AuAg3In (R3m, #160), -1.5% biaxial strain in the (0001) plane / r²SCAN / strain perpendicular to the (0001) plane 1.886 %
MgAl2S2Se2 (R-3m), -1.6% biaxial strain in the (0001) plane / PBE+D3(BJ) / strain perpendicular to the (0001) plane 0.802 %
ordered Sn0.5Ge0.25Si0.25 (P3m1, #156), +1.5% biaxial strain in the (0001) plane / GGA-PBE / strain perpendicular to the (0001) plane -0.597 %
MoSeTe (P-3m1, #164), +2% biaxial strain in the (0001) plane / PBE+D3(BJ) / strain perpendicular to the (0001) plane -0.849 %
TaWS2Se2 (P3m1), +0.5% biaxial strain in the (0001) plane / PBE+D3(BJ) / strain perpendicular to the (0001) plane -0.132 %
Li2ZrTeO6 (R3, #146), +1.6% biaxial strain in the (0001) plane / GGA-PBE / strain perpendicular to the (0001) plane -1.162 %
NbW2MoS8 (P3m1), -0.8% biaxial strain in the (0001) plane / PBE+D3(BJ) / strain perpendicular to the (0001) plane 0.219 %
WC-type vanadium(IV) carbide, +2% biaxial strain in the (0001) plane / GGA-PBEsol / strain perpendicular to the (0001) plane -0.988 %
ordered Hf1.5Zr0.5Mo0.5W0.5N3 (R3, #146), -1.2% biaxial strain in the (0001) plane / r²SCAN / strain perpendicular to the (0001) plane 0.659 %
MoSTe (P-3m1, #164), +3% biaxial strain in the (0001) plane / PBE+D3(BJ) / strain perpendicular to the (0001) plane -1.432 %
ordered Si0.0625Ge0.9375 (P3m1, #156), +2% biaxial strain in the (0001) plane / GGA-PBEsol / strain perpendicular to the (0001) plane -0.830 %
β-trisilicon tetranitride, -0.75% biaxial strain in the (0001) plane / GGA-PBE / strain perpendicular to the (0001) plane 0.317 %
ilmenite-type magnesium metastannate, -0.5% biaxial strain in the (0001) plane / GGA-PBEsol / strain perpendicular to the (0001) plane 0.368 %
CdCl2-type NiCl2 (R-3m), -2% biaxial strain in the (0001) plane / rev-vdW-DF2 / strain perpendicular to the (0001) plane 1.367 %
Ge2As2Te5 (P-3m1, #164), +2% biaxial strain in the (0001) plane / rev-vdW-DF2 / strain perpendicular to the (0001) plane -2.208 %
SnGe (R3m), +0.8% biaxial strain in the (0001) plane / GGA-PBEsol / strain perpendicular to the (0001) plane -0.470 %
SnMoS4 (P-6m2, #187), -1% biaxial strain in the (0001) plane / PBE+D3(BJ) / strain perpendicular to the (0001) plane 0.356 %
Sr3VMnO8 (R3m), +2% biaxial strain in the (0001) plane / GGA-PBEsol / strain perpendicular to the (0001) plane -1.281 %
In6GaSb7 (R3m, #160), +1.6% biaxial strain in the (0001) plane / GGA-PBE / strain perpendicular to the (0001) plane -0.868 %
TiSnS4 (P-3m1, #164), +1.2% biaxial strain in the (0001) plane / PBE+D3(BJ) / strain perpendicular to the (0001) plane -0.765 %
ordered Sc0.25Ga0.25Al0.5N (P3m1, #156), -0.75% biaxial strain in the (0001) plane / GGA-PBEsol / strain perpendicular to the (0001) plane 0.542 %
ordered Sb2Se0.75Te0.25 (P3m1, #156), -1.2% biaxial strain in the (0001) plane / r²SCAN / strain perpendicular to the (0001) plane 1.933 %
cobalt monotelluride (P63/mmc, #194), -1.5% biaxial strain in the (0001) plane / GGA-PBE / strain perpendicular to the (0001) plane 1.281 %
Fe3Co10Pt (P3m1), -1% biaxial strain in the (0001) plane / GGA-PBEsol / strain perpendicular to the (0001) plane 0.589 %
Sr2BiTaO6 (R-3), +2% biaxial strain in the (0001) plane / GGA-PBEsol / strain perpendicular to the (0001) plane -1.578 %
hexagonal GdH3O3, +1% biaxial strain in the (0001) plane / GGA-PBE / strain perpendicular to the (0001) plane -0.663 %
Y2Sc5N7 (R-3m, #166), +1% biaxial strain in the (0001) plane / DFT-LDA / strain perpendicular to the (0001) plane -0.506 %
ordered Sn0.125Si0.375Ge0.5 (R3m, #160), -0.75% biaxial strain in the (0001) plane / GGA-PBE / strain perpendicular to the (0001) plane 0.311 %
MgGeN2 (P3m1), -0.5% biaxial strain in the (0001) plane / GGA-PBE / strain perpendicular to the (0001) plane 0.224 %
LiCaGa (P-6m2, #187), -1.6% biaxial strain in the (0001) plane / r²SCAN / strain perpendicular to the (0001) plane 0.979 %
ordered Cd0.5Hg0.5Te (P3m1, #156), +0.5% biaxial strain in the (0001) plane / GGA-PBEsol / strain perpendicular to the (0001) plane -0.384 %
CdMnO2 (R-3m, #166), +0.75% biaxial strain in the (0001) plane / GGA-PBE (remark: not the ground state) / strain perpendicular to the (0001) plane -0.756 %